Simulation summary

Pd5Tl3 (C2/c), neutral Pd vacancy (VPd), Pd-rich by DFT (r2SCAN) -> ΔEf 0.40 eV
CdInAsTe (R3m), neutral In vacancy (VIn), In-rich by r²SCAN+rVV10 -> ΔEf 3.92 eV